First-principles data

crystal; symmetry; case; method; computed smallest direct gap [eV]; lab value
hexagonal La2O3; P-3m1; (10-11) surface, 11.8 Å film; DFT-PBEsol; 1.221; La2O3 (C-form, Ia-3): optical gap 5.6 eV (film, onset of strong absorption, UV absorption edge)